Within r²SCAN+D3(BJ)-ATM, the Cl_Se defect (site 2 of 3) in Hf4S3Se3Te2 (Cm, no. 8) (1 out of 6) is found to have a density of states within about 0.4 eV of the Fermi level of 0.256 states/eV per atom.
RbMgMnCl6 (C2, no. 5) was studied in MS1 (remark: doubtful: it includes the strain energy of another functional's geometry), where its energy of formation equals -1.7 eV per atom.
Within vdW-DF2, the In_Si defect (site 1 of 6) in Si3C2Ge (P1, no. 1) (1 out of 12) is found to have a density of states within about 0.4 eV of the Fermi level of 0.094 states/eV per atom.
A sheet of NbPtS2Se2 (Pm) (3 layers) was studied in rVV10, where its density of states within about 0.2 eV of the Fermi level equals 0.570 states/eV per atom.
Within HSE06, the (100) face of RbAgO2 (Cmcm, no. 63) (4.6 Å thick layer) is found to have a calculated band gap of 2.9 eV.
The V_Ir× defect in MgIrZn2O6 (R3, no. 146) (40 atoms/cell) was studied in MS-PBEl, where its density of states within about 0.4 eV of the Fermi level equals 0.481 states/eV per atom.
The V_F× defect (4-fold site) in Rb2NaNbOF5 (I4mm, no. 107) (30 atoms/cell) was studied in r²SCAN+D3(BJ) (remark: doubtful: the average over energy may be far from the value at the Fermi level itself, and can even change the other way), where its density of states within about 0.4 eV of the Fermi level equals 0.302 states/eV per atom.
A neutral Ti-on-Hf antisite (next to 2 C and 4 N) in Hf3TiC2N2 (P4/mmm) (32-atom cell) was studied in r2SCAN, where its density of states within about 0.4 eV of the Fermi level equals 0.283 states/eV per atom.
The Ni_Mg defect in post-perovskite MgGeO3 (1 out of 6) was studied in r2SCAN, where its net spin moment of the cell equals 2 μB and its largest spin moment on one atom equals 1.636 μB.
The (110) surface of TaW2Mo4 (I4mm) (11.1 Å film) was studied in HSE06, where its calculated band gap equals 0.0 eV.
Within PBE0+SOC, the S_O defect in antiperovskite Ba3SnO (Pm-3m, no. 221) (1 out of 8) is found to have a calculated widest gap near the Fermi level of 0.605 eV and a calculated gap between filled and empty levels of 0.605 eV.
Within vdW-DF2, the Hg_Ga defect in TaPd9Ga2 (P4/mmm, no. 123) (1 out of 8) is found to have a density of states within about 0.4 eV of the Fermi level of 0.496 states/eV per atom.